First-principles data

crystal  symmetry  system  method  remark  result
4H-CSi  P6₃mc, hexagonal  Al_Si, 4H polytype, charge 0, spin 1/2, on the hexagonal site of Si, about C1 symmetry, nucleus: C with 3 Si at 1.85 to 1.86 Å and 1 Al at 2.01 Å, with the most spin  DD-PBE0 on HSE06 geometries  the cell is far too small for this state; sensitive to the k-mesh  net spin on the atom (in its Voronoi cell) 0.097 electrons
β-N₄Si₃  P6₃/m, hexagonal  Cr_Si, charge 0, spin 1, about Cs symmetry, nucleus: Si with 4 N at 1.73 Å, 3.04 Å from the atom with the most spin  DD-PBE0 on HSE06 geometries  -  net spin on the atom (in its Voronoi cell) 0.004 electrons
diamond cubic Si  Fd-3m  Ge on Si's site next to interstitial C, charge +1, spin 1/2, about Cs symmetry, nucleus: Si with 4 Si at 2.34 to 2.36 Å, 3.28 Å from the atom with the most spin, mean of 2 alike  DFT-HSE06  sensitive to the k-mesh  net spin on the atom (in its Voronoi cell) 0.036 electrons; net s spin on the atom (in its PAW sphere) 0.003 electrons; net p spin on the atom (in its PAW sphere) 0.014 electrons; net d spin on the atom (in its PAW sphere) 0.001 electrons
sinoite (N₂OSi₂)  -  Va_O, charge -1, spin 1/2, about C1 symmetry, nucleus: Si with 1 O at 1.63 Å and 3 N at 1.72 to 1.74 Å, 4.85 Å from the atom with the most spin  DD-PBE0 on HSE06 geometries  -  net spin on the atom (in its Voronoi cell) 0.010 electrons
monoclinic HfO₂  P2₁/c, monoclinic  N_O-Fᵢ, charge -1, spin 1/2, on the O site with 3 Hf at a mean 2.08 Å, about C1 symmetry, nucleus: Hf with 7 O at 2.04 to 2.25 Å, 4.37 Å from the atom with the most spin  r2SCAN on HSE06 geometries  this charge is never the stable one  net spin on the atom (in its Voronoi cell) 0.004 electrons
zinc-blende GaP  F4̄3m, cubic  Va_Ga-Va_P, charge +1, spin 1/2, about Cs symmetry, nucleus: Ga with 4 P at 2.31 to 2.41 Å, 4.48 Å from the atom with the most spin, mean of 2 alike  DFT-HSE06  -  net spin on the atom (in its Voronoi cell) -0.001 electrons; net s spin on the atom (in its PAW sphere) -0.001 electrons; net p spin on the atom (in its PAW sphere) -0.001 electrons; net d spin on the atom (in its PAW sphere) 0.001 electrons
low quartz (O₂Si)  -  F_O-P_Si, charge -1, spin 1/2, about C1 symmetry, nucleus: Si with 4 O at 1.59 to 1.63 Å, 4.38 Å from the atom with the most spin  PBEsol on HSE06 geometries  this charge is never the stable one  net spin on the atom (in its Voronoi cell) 0.008 electrons
zinc-blende SiGe  F-43m  Cu on Si's site, an ordered alloy, charge 0, spin 1/2, about Cs symmetry, nucleus: Si with 4 Ge at 2.40 Å, 6.07 Å from the atom with the most spin  PBEsol on HSE06 geometries  not the lowest state that a search found; not HSE06's ground state; probably depends on the cell's size; a mean over unlike nuclei or directions; sensitive to the k-mesh  net spin on the atom (in its Voronoi cell) 0.014 electrons
rutile SnO2  P42/mnm  Al on Sn's site, charge 0, spin 1/2, about C2v symmetry, nucleus: Sn with 6 O at 2.07 to 2.10 Å, 3.67 Å from the atom with the most spin, mean of 2 alike  DFT-HSE06  -  net spin on the atom (in its Voronoi cell) -0.001 electrons; net p spin on the atom (in its PAW sphere) -0.001 electrons
ordered Hf₀.₅Zr₀.₅O₂  Pc, monoclinic  N_O-Va_O, polar orthorhombic phase, Hf and Zr in alternate (001) planes, charge 0, spin 1/2, on the O site with 1 Hf and 2 Zr at a mean 2.11 Å and the O site with 2 Hf and 2 Zr at a mean 2.19 Å, about C1 symmetry, nucleus: Hf with 5 O at 2.08 to 2.19 Å and 1 N at 2.13 Å, 3.93 Å from the atom with the most spin  PBEsol on HSE06 geometries  -  net spin on the atom (in its Voronoi cell) 0.155 electrons